Calculated properties

## WOsBe (space group Ima2)
r2SCAN results
mean atomic volume: 12 A^3/atom

## SnNaSb (space group P6_3mc, #186)
HSE06 results
calculated Eg: 0.3 eV

## InTiNbN4 (space group Ima2)
r²SCAN, of the electrons alone, at long wavelengths results
n: 3.095
refractive index anisotropy (Δn): 0.119

## NH3F8 (space group R3m, #160)
optB86b-vdW results
density ρ: 1.90 g/cm3
energy relative to competing phases: -27 meV/atom